Simulation summary

crystal, space group, system, theory, remark, result
monoclinic CsTl2NbTeSe3, "Cm, #8", -, r2SCAN meta-GGA, -, hole mass (harmonic mean over directions) 0.500 m_e; energy of mixing from CsTl2NbTe4 and CsTl2NbSe4 in the I-42m structure -4.648 meV/atom
monoclinic MgHgZn6SeSTe6, "Cm, #8", -, r2SCAN meta-GGA, -, hole mass (harmonic mean over directions) 0.252 m_e; energy of mixing from Mg2Zn6SeSTe6 and Hg2Zn6SeSTe6 in the Cm structure -2.511 meV/atom
Ba5SrTiO8, Immm, -, r2SCAN meta-GGA, doubtful, hole mass (harmonic mean over directions) 1.087 m_e
MoTe2, P-6m2, "sheet, 2 layers", r2SCAN+rVV10, doubtful, hole mass (harmonic mean over directions) 0.623 m_e
orthorhombic NaAg3ZrSe2S2, "Cmm2, #35", -, r2SCAN meta-GGA, -, hole mass (harmonic mean over directions) 0.701 m_e; shear modulus (Hill average) 11.73 GPa; Young's modulus (Hill average) 31.45 GPa; energy of mixing from NaAg3ZrSe4 and NaAg3ZrS4 in the P-43m structure -1.912 meV/atom; Poisson's ratio (Hill average) 0.340; longitudinal speed of sound in a polycrystal 3.249 km/s
V2MnBr6, C2/m, "sheet, 2 layers", rVV10, not the ground state; doubtful, hole mass (harmonic mean over directions) 4.743 m_e
Bi2SeO6, Ccce, -, DFT-LDA, doubtful, hole mass (harmonic mean over directions) 1.351 m_e
monoclinic K2CaSn2S4, "C2/m, #12", -, r2SCAN meta-GGA, -, hole mass (harmonic mean over directions) 0.817 m_e
MgZn5STe2Se3, Pm, -, r2SCAN meta-GGA, -, hole mass (harmonic mean over directions) 0.301 m_e; energy of mixing from MgZn5SSe5 and MgZn5STe5 in the Pm structure 3.397 meV/atom
monoclinic SrCa5Se6, "C2/m, #12", -, r2SCAN meta-GGA, -, hole mass (harmonic mean over directions) 0.436 m_e
Cu4C4N4SeS3, R3m, -, HISS+SOC, -, hole mass (harmonic mean over directions) 0.630 m_e
monoclinic Ba2BiNbO6, "C2/m, #12", -, HISS, doubtful, hole mass (harmonic mean over directions) 0.386 m_e
tetragonal NaBGeO4, "I-4, #82", -, DFT (PBEsol), doubtful, hole mass (harmonic mean over directions) 2.542 m_e
γ-CsPbI3, "Pnma, #62", -, DFT (PBEsol), -, hole mass (harmonic mean over directions) 0.811 m_e
monoclinic MgZn2HgSeTe3, "Pm, #6", -, r2SCAN meta-GGA, -, hole mass (harmonic mean over directions) 0.455 m_e; shear modulus (Hill average) 19.30 GPa; Young's modulus (Hill average) 50.85 GPa; highest zone-centre vibration of the computed cell 275.3 cm⁻¹; energy of mixing from MgZn3SeTe3 and MgHg3SeTe3 in the Pmm2 structure 3.581 meV/atom; Poisson's ratio (Hill average) 0.317
monoclinic Li3Lu3SeS5, "Cm, #8", -, DFT (PBEsol), -, hole mass (harmonic mean over directions) 0.757 m_e; shear modulus (Hill average) 34.98 GPa; Young's modulus (Hill average) 86.11 GPa; highest zone-centre vibration of the computed cell 292.8 cm⁻¹; energy of mixing from LiLuS2 and LiLuSe2 in the R-3m structure 3.367 meV/atom; Poisson's ratio (Hill average) 0.231
orthorhombic ScSCl, "Pmmn, #59", "2D form, 2 monolayers", rev-vdW-DF2, -, hole mass (harmonic mean over directions) 0.445 m_e
NaSnF2Cl, P21/m, -, r2SCAN meta-GGA, doubtful, hole mass (harmonic mean over directions) 1.556 m_e
Sr3PbTe4, P4/mmm, -, r2SCAN meta-GGA, -, hole mass (harmonic mean over directions) 0.239 m_e
monoclinic Hf2PtS2Se4, "Cm, #8", -, rev-vdW-DF2, -, hole mass (harmonic mean over directions) 0.403 m_e
tetragonal In4AlP4As, "I-4m2, #119", -, r2SCAN meta-GGA, -, hole mass (harmonic mean over directions) 0.199 m_e; shear modulus (Hill average) 35.72 GPa; Young's modulus (Hill average) 91.60 GPa; elastic constant C11 126.3 GPa; elastic constant C12 30.59 GPa
Rb2Cu2ZrS4, C2/m, -, MVS, doubtful: the gap is so narrow that the bands may be inverted, hole mass (harmonic mean over directions) 0.819 m_e
monoclinic Cu2Al2SeTe3, "Cm, #8", -, N12, -, hole mass (harmonic mean over directions) 0.508 m_e
orthorhombic SiSe, "Cmc21, #36", "2D form, 3 monolayers", r2SCAN+D3(BJ), -, hole mass (harmonic mean over directions) 1.141 m_e